Computed values

[r2SCAN meta-GGA] tetragonal YHfIn₆ (#123): Im ε_inter at ħω = 3 eV = 13, Im ε_inter at ħω = 5 eV = 8.2
[r2SCAN meta-GGA] trigonal MgBe₂P₂ (#164): bulk/shear modulus ratio = 1.46, speed of sound (longitudinal) = 8.60 km s⁻¹, transverse speed of sound = 5.15 km s⁻¹, Debye velocity = 5.70 km s⁻¹, T_Debye = 700 K, κph,min = 1.8 W/m·K
[r2SCAN meta-GGA] hexagonal Mg₂Zr₃Au₃ (#193): spectral reflectance R(λ) at 450 nm = 51 %, spectral reflectance R(λ) at 550 nm = 63 %, spectral reflectance R(λ) at 633 nm = 65 %, spectral reflectance R(λ) at 650 nm = 65 %
[r²SCAN+rVV10] triclinic C₁₃H₁₀N₂O₃ (#2): N 2p electron count per atom (filled states) = 3.6, occupied N 2p band centre relative to the VBM = -4.50 eV
[r2SCAN meta-GGA] rhombohedral SrGaF₆ (#166): formation energy per atom = -2.97 eV atom⁻¹
[r²SCAN+rVV10] monoclinic NpTe₂Br₂ (#12): occupied Te 5p band centre relative to the VBM = -2.28 eV, Br 4p electron count per atom (filled states) = 5.3, occupied Br 4p band centre relative to the VBM = -2.95 eV
[r²SCAN+rVV10] rhombohedral Pm₆US₁₂ (#148) (remark: 4f levels left out): calculated energy gap = 0.86 eV
[r2SCAN meta-GGA] orthorhombic Ca₃Mg₂Pt₃In (#38) (remark: metallic, and in good metals electrons carry most of the heat): bulk/shear modulus ratio = 2.32, speed of sound (longitudinal) = 3.94 km s⁻¹, transverse speed of sound = 2.06 km s⁻¹, Debye velocity = 2.31 km s⁻¹, T_Debye = 246 K, κph,min = 0.57 W/m·K
[r²SCAN+U] monoclinic MnSe₃O₉ (#9): conduction-band effective mass = 6.30 m_e
[r²SCAN+U] Na2Cu(SO4)2·2H2O (P21/c): NN H–O separation = 0.99 Å, NN S–O separation = 1.47 Å, NN Cu–O separation = 1.94 Å, NN Na–O separation = 2.38 Å
[r2SCAN meta-GGA] rhombohedral Mg₃In₂ (#166): unscreened intraband plasma energy = 7.95 eV, minimum unscreened plasma energy over polarizations = 7.04 eV, energy of the lowest plasmon mode = 11.29 eV, negative of the ratio of the real to the imaginary part of the permittivity at 633 nm = 1.6, solar absorptance of an opaque sample = 15 %, daylight transmittance of a 10 nm film = 16 %
[r2SCAN meta-GGA] orthorhombic BaAg₃In₂ (#63): ρλ along the worst axis = 28.1 ×10⁻¹⁶ Ω m²
[r2SCAN meta-GGA] monoclinic Ag₆Si₂O₇ (#12): linear pressure coefficient of Eg = 2.1 meV/GPa, calculated band-gap deformation potential dE_g/d ln V = -0.17 eV, calculated volume deformation potential of the minimum direct band gap = -0.17 eV, bulk modulus = 84.5 GPa
[r2SCAN meta-GGA] tetragonal VMnAl (#107): Re εr at 633 nm wavelength = 9.1, optical dielectric constant (imaginary part, 633 nm) = 24
[r²SCAN+rVV10 shifted to the HSE06 gap] orthorhombic MgHg₂S₃ (#44): a-axis refractive index at 589 nm = 2.73, refractive index at 589 nm for light polarized along b = 2.69, refractive index at 589 nm for light polarized along c = 2.73
[r2SCAN meta-GGA] hexagonal La₂Mg₆Si₃ (#189): V/N = 23.1 Å³ per atom